Calculated properties

CoVScB6 [#10] / r2SCAN meta-GGA / density: 4.89 g/cm³ / energy above competing phases: 10 meV/atom / cohesive energy: 6.31 eV/atom / states at Fermi level: 0.32 per eV per atom
SnPdMg [#62] / r2SCAN meta-GGA / density: 7.06 g/cm³ / energy above competing phases: 35 meV/atom / cohesive energy: 3.53 eV/atom / states at Fermi level: 0.22 per eV per atom